1. Au2CaY (Amm2, No. 38): r2SCAN meta-GGA resistivity × MFP, worst axis 27.6 ×10⁻¹⁶ Ω m²
2. AgAl3Y (I-4m2, No. 119): r2SCAN meta-GGA resistivity × MFP, worst axis 33.2 ×10⁻¹⁶ Ω m²
3. CHf3N2 (Immm, No. 71): r2SCAN meta-GGA resistivity × MFP, worst axis 12.0 ×10⁻¹⁶ Ω m²
4. Ag3AuZn3 (Cmmm, No. 65): r2SCAN meta-GGA resistivity × MFP, worst axis 14.0 ×10⁻¹⁶ Ω m²
5. Y5NiRu4 (P4/mmm): r2SCAN meta-GGA resistivity × MFP, worst axis 13.1 ×10⁻¹⁶ Ω m²
6. Au4Ge3La2Sb (P-4m2, No. 115): r2SCAN meta-GGA resistivity × MFP, worst axis 33.5 ×10⁻¹⁶ Ω m²
7. Y5Bi3S (P63/mcm): r2SCAN+rVV10 resistivity × MFP, worst axis 48.6 ×10⁻¹⁶ Ω m²
8. IrMn6Ru (P4/m, No. 83): r2SCAN meta-GGA resistivity × MFP, worst axis 15.2 ×10⁻¹⁶ Ω m²
9. Rh2SrY (P4/mmm, No. 123): r2SCAN meta-GGA resistivity × MFP, worst axis 14.1 ×10⁻¹⁶ Ω m²
10. LaNi2GeP (P4/nmm): r2SCAN meta-GGA resistivity × MFP, worst axis 20.2 ×10⁻¹⁶ Ω m²
11. Ag2O4P (P21/m, No. 11): r2SCAN meta-GGA resistivity × MFP, worst axis 121 ×10⁻¹⁶ Ω m², degree of transport spin polarisation -96 %
12. Ag4SeF3 (I4/mmm): r2SCAN meta-GGA resistivity × MFP, worst axis 44.2 ×10⁻¹⁶ Ω m²
13. Al3La2Si2 (C2/m, No. 12): r2SCAN meta-GGA resistivity × MFP, worst axis 24.3 ×10⁻¹⁶ Ω m²
14. HfSb4Sc3 (Cmmm, No. 65): r2SCAN+rVV10 resistivity × MFP, worst axis 24.4 ×10⁻¹⁶ Ω m²
15. GeNi3Zn2 (Cmmm, No. 65): r2SCAN meta-GGA resistivity × MFP, worst axis 9.00 ×10⁻¹⁶ Ω m²
16. Ca2Rh4InGe3 (P-4m2): r2SCAN meta-GGA resistivity × MFP, worst axis 27.3 ×10⁻¹⁶ Ω m²